First-principles data

DFT (PBEsol) predicts that In1 O1 (I4/mmm, #139) has an elastic constant C44 of 21.87 GPa and a Poisson's ratio (Hill average) of 0.383.